HSE06 predicts that tetragonal VPO5 (oxovanadium(V) phosphate) (space group P4/nmm) (relaxed from P4/n) (remark: doubtful: it relaxed to a cell whose proportions differ from the given one's by over 8%) has a computed bandgap energy of 3.1 eV.

HSE06 predicts that tetragonal YbSrTi2O6 (space group I-42m) (at p = 4 GPa) (remark: 4f levels left out) has a computed bandgap energy of 3.9 eV.

LDA gives La2Fe17 (space group R-3m) a computed bandgap energy of 0.0 eV.

r²SCAN gives tetragonal Ta2CrAg (space group P4/mmm) a computed bandgap energy of 0.0 eV.